Formula	System	Method	Distance from the As solute to the nearest Co atom [angstrom]	Distance from the As solute to the nearest Si atom [angstrom]	Bader charge on the As solute atom [e]	As solute Voronoi volume [Å^3]
arsenic substituting for silicon at the Σ5 (310)[001] symmetric tilt grain boundary in fluorite CoSi₂	energetically preferred site, 0.89 nm² of boundary area per solute atom	r²SCAN	2.24	2.41	-0.84	16.0